DFT results

compound & case & functional & remark & result \\
\hline
α-cristobalite SiO2(101) with 4.9 single silanols per nm² & band of the O-H stretch of hydrogen-bonded OH2 bonded to Y (one mode per cell) at the reacting site before the step Y-O-H* + HfCl4 → Y-O-HfCl3* + HCl (earlier: YCp3 binds at O-H and loses Cp as CpH, then H2O replaces the grafted group's Cp with OH, releasing CpH (twice)), 1.6 nm² cell & PBEsol & one OH had gained or lost an atom beforehand, which the equation doesn't show & average length of the stretching bonds 1.023 angstrom \\
Zn_2 adsorbed on pristine β-Mo2N(001) & non-reacted adsorption configuration & RPBE & the same calculation in r2SCAN+rVV10 missed its lab check & heaped or upright minus flat-lying energy difference 0.27 eV \\
Al-doped ZnSe (F-43m, 3.4×10²⁰ cm⁻³, 1.56% of Zn sites substituted) & periodically doped with neutral impurities, r2SCAN cell parameters from before doping, excluding SOC & r2SCAN & not checked against measurements & Fermi energy measured from the bottom of the conduction band for rigid filling of the undoped host bands with as many electrons 0.876 eV; rigid-band density of states at the Fermi level of the undoped host at the same electron concentration 8.8e+20 per eV per cm³ \\
bare Ru(0001) surface & band of the umbrella of CH3 bonded to C (2 modes per cell) at the reacting site after the step ZnEt2 → ZnEt* + Et*, simulation cell of 1.0 nm² & r2SCAN+rVV10 & such values missed their lab check in r2SCAN+rVV10; the product may have lower forms & min. harmonic freq. in the band 1374 cm-1; ω_harm (highest mode of the band) 1392 cm-1 \\